Simulation summary

crystal  case  functional  remark  stable charge across the gap of amorphous InGa3Zn2O8 [e]
an O vacancy with added 2 F near the interface of amorphous HfO2 on amorphous InGa3Zn2O8  6.3 Å into the amorphous InGa3Zn2O8 from interface 1  HSE  one site in one model; shallow levels aren't counted  0.00
V_O defect in the interface region of a-Al2O3 on a-InGa3Zn2O8  interface 2, depth 0.8 Å into a-InGa3Zn2O8, CN(Al) = 1, CN(Ga) = 2  HISS  one site in one model; shallow levels aren't counted; a lower structure may be missing  2